| Crystal | Symmetry | Method | Remark | Result |
|---|---|---|---|---|
| BaMnBiF | P4/nmm | r²SCAN+rVV10 | - | high-frequency edge of the phonon DOS 316 cm^-1; highest zone-center longitudinal optical phonon frequency 312 cm^-1; mean phonon frequency 135 cm^-1; θD (from mean phonon frequency) 258 K; width of the largest phonon bandgap 0 cm^-1; zero-point energy correction 25.0 meV atom⁻¹ |
| Na3OsH7 | P42/mnm | DFT-r2SCAN | - | high-frequency edge of the phonon DOS 2188 cm^-1; mean phonon frequency 762 cm^-1; θD (from mean phonon frequency) 1462 K; width of the largest phonon bandgap 437 cm^-1; zero-point energy correction 141.7 meV atom⁻¹; constant-volume specific heat (Cv, 298 K) 0.546 J/g·K |
| LuNaP2S6 | P-1, no. 2 | DFT-r2SCAN | - | high-frequency edge of the phonon DOS 639 cm^-1; highest zone-center longitudinal optical phonon frequency 638 cm^-1; mean phonon frequency 250 cm^-1; θD (from mean phonon frequency) 480 K; width of the largest phonon bandgap 80 cm^-1; zero-point energy correction 46.6 meV atom⁻¹ |
| Fe2Sc2O7 | Fd-3m | r²SCAN+U | may be too low, without LO-TO splitting | high-frequency edge of the phonon DOS 684 cm^-1 |
| Ag3NbTe4 | P-43m | r²SCAN+rVV10 | - | high-frequency edge of the phonon DOS 240 cm^-1; highest zone-center longitudinal optical phonon frequency 236 cm^-1; mean phonon frequency 119 cm^-1; θD (from mean phonon frequency) 228 K; width of the largest phonon bandgap 63 cm^-1; zero-point energy correction 22.1 meV atom⁻¹ |
| Ba3Ge6O9N4 | P3, no. 143 | DFT-r2SCAN | - | high-frequency edge of the phonon DOS 892 cm^-1; highest zone-center longitudinal optical phonon frequency 892 cm^-1; mean phonon frequency 377 cm^-1; θD (from mean phonon frequency) 723 K; width of the largest phonon bandgap 169 cm^-1; zero-point energy correction 70.1 meV atom⁻¹ |
| HoCoC2 | Amm2 | DFT-r2SCAN | - | high-frequency edge of the phonon DOS 1330 cm^-1; mean phonon frequency 404 cm^-1; θD (from mean phonon frequency) 776 K; width of the largest phonon bandgap 653 cm^-1; zero-point energy correction 75.2 meV atom⁻¹; constant-volume specific heat (Cv, 298 K) 0.296 J/g·K |
| Ba3As2O | Pbam | r²SCAN+rVV10 | - | high-frequency edge of the phonon DOS 419 cm^-1; highest zone-center longitudinal optical phonon frequency 346 cm^-1; mean phonon frequency 128 cm^-1; θD (from mean phonon frequency) 246 K; width of the largest phonon bandgap 40 cm^-1; zero-point energy correction 23.9 meV atom⁻¹ |
| Ta2TiC3 | Immm, no. 71 | DFT-r2SCAN | - | high-frequency edge of the phonon DOS 735 cm^-1; mean phonon frequency 396 cm^-1; θD (from mean phonon frequency) 760 K; width of the largest phonon bandgap 233 cm^-1; zero-point energy correction 73.6 meV atom⁻¹; constant-volume specific heat (Cv, 298 K) 0.242 J/g·K |
| CoGdSi | P4/nmm, no. 129 | DFT-r2SCAN | - | high-frequency edge of the phonon DOS 372 cm^-1; mean phonon frequency 214 cm^-1; θD (from mean phonon frequency) 411 K; width of the largest phonon bandgap 66 cm^-1; zero-point energy correction 39.9 meV atom⁻¹; constant-volume specific heat (Cv, 298 K) 0.276 J/g·K |
| BiTeO4 | C2/c, no. 15 | DFT-r2SCAN | has imaginary modes; may be too low, without LO-TO splitting | high-frequency edge of the phonon DOS 632 cm^-1 |
| Sr3SiP4 | Pnma, no. 62 | DFT-r2SCAN | - | high-frequency edge of the phonon DOS 520 cm^-1; highest zone-center longitudinal optical phonon frequency 520 cm^-1; mean phonon frequency 202 cm^-1; θD (from mean phonon frequency) 387 K; width of the largest phonon bandgap 54 cm^-1; zero-point energy correction 37.5 meV atom⁻¹ |
| MoCrSr4O8 | C2/m, no. 12 | r²SCAN+U | - | high-frequency edge of the phonon DOS 839 cm^-1; mean phonon frequency 306 cm^-1; θD (from mean phonon frequency) 587 K; width of the largest phonon bandgap 12 cm^-1; zero-point energy correction 56.9 meV atom⁻¹; constant-volume specific heat (Cv, 298 K) 0.454 J/g·K |
| ordered Ge0.4375Si0.5625 | Pm, no. 6 | DFT-r2SCAN | - | high-frequency edge of the phonon DOS 491 cm^-1; mean phonon frequency 273 cm^-1; θD (from mean phonon frequency) 523 K; width of the largest phonon bandgap 8 cm^-1; zero-point energy correction 50.7 meV atom⁻¹; constant-volume specific heat (Cv, 298 K) 0.445 J/g·K |
| Cu8O7 | Cm, no. 8 | DFT-r2SCAN | may be too low, without LO-TO splitting | high-frequency edge of the phonon DOS 669 cm^-1 |
| MnGaMoO6 | P42nm | r²SCAN+U | - | high-frequency edge of the phonon DOS 797 cm^-1; mean phonon frequency 406 cm^-1; θD (from mean phonon frequency) 779 K; width of the largest phonon bandgap 9 cm^-1; zero-point energy correction 75.5 meV atom⁻¹; constant-volume specific heat (Cv, 298 K) 0.511 J/g·K |
| Ir7Mg4As6 | Im-3m, no. 229 | DFT-r2SCAN | - | high-frequency edge of the phonon DOS 297 cm^-1; mean phonon frequency 167 cm^-1; θD (from mean phonon frequency) 320 K; width of the largest phonon bandgap 0 cm^-1; zero-point energy correction 31.0 meV atom⁻¹; constant-volume specific heat (Cv, 298 K) 0.211 J/g·K |
| PtCdSr3O6 | R-3c, no. 167 | DFT-r2SCAN | - | high-frequency edge of the phonon DOS 608 cm^-1; highest zone-center longitudinal optical phonon frequency 608 cm^-1; mean phonon frequency 281 cm^-1; θD (from mean phonon frequency) 540 K; width of the largest phonon bandgap 21 cm^-1; zero-point energy correction 52.3 meV atom⁻¹ |
| ordered Hf0.25Zr0.75S2 | R-3m, no. 166 | r²SCAN+rVV10 | - | high-frequency edge of the phonon DOS 349 cm^-1; highest zone-center longitudinal optical phonon frequency 345 cm^-1; mean phonon frequency 217 cm^-1; θD (from mean phonon frequency) 415 K; width of the largest phonon bandgap 0 cm^-1; zero-point energy correction 40.3 meV atom⁻¹ |
| Nb2S9 | P-1 | r²SCAN+rVV10 | - | high-frequency edge of the phonon DOS 561 cm^-1; mean phonon frequency 259 cm^-1; θD (from mean phonon frequency) 498 K; width of the largest phonon bandgap 44 cm^-1; zero-point energy correction 48.3 meV atom⁻¹; constant-volume specific heat (Cv, 298 K) 0.497 J/g·K |
| Ca3As2P | P-62m, no. 189 | r²SCAN+rVV10 | - | high-frequency edge of the phonon DOS 416 cm^-1; mean phonon frequency 178 cm^-1; θD (from mean phonon frequency) 341 K; width of the largest phonon bandgap 114 cm^-1; zero-point energy correction 33.1 meV atom⁻¹; constant-volume specific heat (Cv, 298 K) 0.464 J/g·K |
| SrTb2S4 | Pnma | DFT-r2SCAN | - | high-frequency edge of the phonon DOS 351 cm^-1; highest zone-center longitudinal optical phonon frequency 351 cm^-1; mean phonon frequency 174 cm^-1; θD (from mean phonon frequency) 333 K; width of the largest phonon bandgap 21 cm^-1; zero-point energy correction 32.3 meV atom⁻¹ |
| ferrous titanate | P1, no. 1 | r²SCAN+U | - | high-frequency edge of the phonon DOS 748 cm^-1; highest zone-center longitudinal optical phonon frequency 738 cm^-1; mean phonon frequency 362 cm^-1; θD (from mean phonon frequency) 695 K; width of the largest phonon bandgap 0 cm^-1; zero-point energy correction 67.4 meV atom⁻¹ |
| CoCrTeO6 | P-31c | r²SCAN+U | has imaginary modes; may be too low, without LO-TO splitting | high-frequency edge of the phonon DOS 679 cm^-1 |
| demicheleite-(Cl) (bismuth sulfide chloride) | - | r²SCAN+rVV10 | - | high-frequency edge of the phonon DOS 310 cm^-1; highest zone-center longitudinal optical phonon frequency 310 cm^-1; mean phonon frequency 153 cm^-1; θD (from mean phonon frequency) 293 K; width of the largest phonon bandgap 21 cm^-1; zero-point energy correction 28.4 meV atom⁻¹ |
| defect chalcopyrite cadmium aluminum selenide | - | r²SCAN+rVV10 | - | high-frequency edge of the phonon DOS 400 cm^-1; highest zone-center longitudinal optical phonon frequency 400 cm^-1; mean phonon frequency 189 cm^-1; θD (from mean phonon frequency) 363 K; width of the largest phonon bandgap 98 cm^-1; zero-point energy correction 35.2 meV atom⁻¹ |
| boron disulfide | P21/c, no. 14 | r²SCAN+rVV10 | - | high-frequency edge of the phonon DOS 1017 cm^-1; highest zone-center longitudinal optical phonon frequency 1017 cm^-1; mean phonon frequency 406 cm^-1; θD (from mean phonon frequency) 779 K; width of the largest phonon bandgap 323 cm^-1; zero-point energy correction 75.5 meV atom⁻¹ |
| Ag3AsS4 | Pmn21 | DFT-r2SCAN | - | high-frequency edge of the phonon DOS 396 cm^-1; highest zone-center longitudinal optical phonon frequency 393 cm^-1; mean phonon frequency 169 cm^-1; θD (from mean phonon frequency) 325 K; width of the largest phonon bandgap 85 cm^-1; zero-point energy correction 31.5 meV atom⁻¹ |
| Zn2MgP2 | P-3m1, no. 164 | DFT-r2SCAN | - | high-frequency edge of the phonon DOS 345 cm^-1; highest zone-center longitudinal optical phonon frequency 345 cm^-1; mean phonon frequency 193 cm^-1; θD (from mean phonon frequency) 371 K; width of the largest phonon bandgap 0 cm^-1; zero-point energy correction 35.9 meV atom⁻¹ |
| BaPtH4 | Immm | DFT-r2SCAN | - | high-frequency edge of the phonon DOS 2130 cm^-1; mean phonon frequency 779 cm^-1; θD (from mean phonon frequency) 1494 K; width of the largest phonon bandgap 749 cm^-1; zero-point energy correction 144.9 meV atom⁻¹; constant-volume specific heat (Cv, 298 K) 0.230 J/g·K |
| BaMgTe2O7 | Ama2 | DFT-r2SCAN | - | high-frequency edge of the phonon DOS 813 cm^-1; highest zone-center longitudinal optical phonon frequency 813 cm^-1; mean phonon frequency 358 cm^-1; θD (from mean phonon frequency) 686 K; width of the largest phonon bandgap 0 cm^-1; zero-point energy correction 66.5 meV atom⁻¹ |
| ZnNiSnO4 | Imma | r²SCAN+U | - | high-frequency edge of the phonon DOS 666 cm^-1; highest zone-center longitudinal optical phonon frequency 666 cm^-1; mean phonon frequency 353 cm^-1; θD (from mean phonon frequency) 677 K; width of the largest phonon bandgap 0 cm^-1; zero-point energy correction 65.6 meV atom⁻¹ |